DFT results

compound & functional & remark & result & experiment \\
\hline
ZrTe$_{3}$ (001) on top of TiPtGe (100) & r2SCAN+rVV10 with HSE06 band edges & this method failed a lab check: a barrier's change between two metals on one substrate & barrier height Φ$_{Bn}$ 1.00 eV; barrier height Φ$_{Bp}$ 0.504 eV & - \\
CoAl (100) on top of YNiSb (100) & r2SCAN+rVV10 with HSE06 band edges & this method failed a lab check: a barrier's change between two metals on one substrate & barrier height Φ$_{Bn}$ 0.308 eV; barrier height Φ$_{Bp}$ 0.0929 eV & - \\
La on AlAs(001) & r2SCAN with HSE06 band edges & this method failed a lab check: a barrier's change between two contacts on one III–V crystal; this method failed a lab check: a barrier's change between two nitrides or other such compounds on Si or Ge & barrier height Φ$_{Bn}$ 0.246 eV; barrier height Φ$_{Bp}$ 1.75 eV & - \\
Ni$_{3}$Ge/Ge (111) contact & r2SCAN with HSE06 band edges & - & barrier height Φ$_{Bn}$ 0.720 eV; barrier height Φ$_{Bp}$ -0.0677 eV & - \\
Au (111) on top of hexagonal MoTe$_{2}$ (0001) & r2SCAN+rVV10 with HSE06 band edges & this method failed a lab check: a barrier's change between two metals on one substrate & barrier height Φ$_{Bn}$ 0.447 eV; barrier height Φ$_{Bp}$ 0.761 eV & - \\
Gd$_{3}$Si$_{5}$/InAlAs$_{2}$ (001) contact & r2SCAN with HSE06 band edges & this method failed a lab check: a barrier's change between two contacts on one III–V crystal; this method failed a lab check: a barrier's change between two nitrides or other such compounds on Si or Ge; 4f levels left out & barrier height Φ$_{Bn}$ 0.364 eV; barrier height Φ$_{Bp}$ 0.996 eV & - \\
In/InGaP$_{2}$ (001) contact & r2SCAN with HSE06 band edges & this method failed a lab check: a barrier's change between two contacts on one III–V crystal; this method failed a lab check: a barrier's change between two nitrides or other such compounds on Si or Ge & barrier height Φ$_{Bn}$ 0.941 eV; barrier height Φ$_{Bp}$ 0.792 eV & - \\
TiN (001) in contact with ZrO2-terminated BaZrO$_{3}$ (001) & r2SCAN+rVV10 with HSE06 band edges & - & barrier height Φ$_{Bn}$ 0.926 eV & - \\
TaO$_{2}$ (100) on top of SrN$_{6}$ (011) & r2SCAN+rVV10 with HSE06 band edges & this method failed a lab check: a barrier's change between two metals on one substrate & barrier height Φ$_{Bn}$ 1.35 eV; barrier height Φ$_{Bp}$ 3.56 eV & - \\
Al/GaSb (001) contact & r2SCAN with HSE06 band edges & this method failed a lab check: a barrier's change between two contacts on one III–V crystal; this method failed a lab check: a barrier's change between two nitrides or other such compounds on Si or Ge & barrier height Φ$_{Bn}$ 0.353 eV; barrier height Φ$_{Bp}$ 0.184 eV & Al on GaSb: Schottky barrier for electrons 0.6 eV (300 K, n-type; average where reported values spread) \\
Au (001) in contact with corundum-structured Al$_{2}$O$_{3}$ (01$\bar{1}$2) & r2SCAN+rVV10 with HSE06 band edges & - & barrier height Φ$_{Bn}$ 4.54 eV & Au on Al2O3 (amorphous): Schottky barrier for electrons 4.1 eV (ALD film on (100) Si, not crystallized, internal photoemission) \\
Ag (100) on top of Sr$_{3}$P$_{4}$ (010) & r2SCAN+rVV10 with HSE06 band edges & this method failed a lab check: a barrier's change between two metals on one substrate & barrier height Φ$_{Bn}$ 0.521 eV; barrier height Φ$_{Bp}$ 0.980 eV & - \\